Computed values

We ran r2SCAN meta-GGA on Y2Pd9Sb (P4/mmm) and found that its reflection dip wavelength λ_dip is 630 nm and its R at the reflectance dip is 50 %.
We ran r2SCAN meta-GGA on tetragonal Sr₂MgAg₃Al₄ (P4̄m2) and found that its reflection dip wavelength λ_dip is 460 nm and its R at the reflectance dip is 43 %.
When YAl3Ge3 (R-3) is calculated with r2SCAN meta-GGA, the reflection dip wavelength λ_dip is 630 nm and the R at the reflectance dip is 44 %.
When tetragonal TaPd₄Au₄ (I4/mmm) is calculated with r2SCAN meta-GGA, the reflection dip wavelength λ_dip is 480 nm and the R at the reflectance dip is 57 %.
When tetragonal Zr₄CoBi₂ (I4/mcm) is calculated with r2SCAN meta-GGA, the reflection dip wavelength λ_dip is 390 nm and the R at the reflectance dip is 42 %.
When tetragonal Y₂Rh₄GaSi₃ (P4̄m2) is calculated with r2SCAN meta-GGA, the reflection dip wavelength λ_dip is 520 nm and the R at the reflectance dip is 44 %.
We ran r2SCAN meta-GGA on orthorhombic Mg₆NiCu₅ (Immm) and found that its reflection dip wavelength λ_dip is 670 nm and its R at the reflectance dip is 71 %.
When orthorhombic AgRhSnS₃ (Cmcm) is calculated with r2SCAN meta-GGA, the reflection dip wavelength λ_dip is 450 nm and the R at the reflectance dip is 35 %.
When LaGeSi (Imma) is calculated with r2SCAN meta-GGA, the reflection dip wavelength λ_dip is 460 nm and the R at the reflectance dip is 46 %.
When ZrSb2 (Pnnm) is calculated with r2SCAN meta-GGA, the reflection dip wavelength λ_dip is 560 nm and the R at the reflectance dip is 50 %.
We ran r2SCAN meta-GGA on La2PdPt3Ga2 (P3m1) and found that its reflection dip wavelength λ_dip is 570 nm and its R at the reflectance dip is 40 %.
When hexagonal Zr₄ZnC₂S (P6̄m2) is calculated with r2SCAN meta-GGA, the reflection dip wavelength λ_dip is 550 nm and the R at the reflectance dip is 38 %.
When stannite Cu₂ZnGeTe₄ is calculated with r2SCAN+rVV10, the reflection dip wavelength λ_dip is 660 nm and the R at the reflectance dip is 28 %.
We ran r2SCAN meta-GGA on rhombohedral BiCoSe₂ (R3̄m) and found that its reflection dip wavelength λ_dip is 580 nm and its R at the reflectance dip is 49 %.
We ran r2SCAN meta-GGA on Mg2InGa2 (P4/mbm) and found that its reflection dip wavelength λ_dip is 410 nm and its R at the reflectance dip is 74 %.
When tetragonal Sc₂TiRh₃ (P4/mmm) is calculated with r2SCAN meta-GGA, the reflection dip wavelength λ_dip is 510 nm and the R at the reflectance dip is 37 %.